Calculated properties

r²SCAN gives a (100) slab of cubic Laves phase Al2U (a half-occupied layer of Al termination above U) a surface relaxation Δz of the outer Al atoms (relative to the slab center, outward positive) of -0.12 Å.

r2SCAN+rVV10 gives a (101) slab of chalcopyrite In0.5Ga0.5Sb (a half-occupied layer of Sb termination above Ga) a surface relaxation Δz of the outer Sb atoms (relative to the slab center, outward positive) of -0.15 Å.

r2SCAN+rVV10 predicts that a (010) slab of olivine-type Ca2GeS4 (a half-occupied layer of Ca termination above S) has a surface relaxation Δz of the outer Ca atoms (relative to the slab center, outward positive) of -0.57 Å.

r²SCAN gives the (011) surface of La2MoN4 in P21/c (ending in N over N and LaN) a surface relaxation Δz of the outer N atoms (relative to the slab center, outward positive) of -0.18 Å.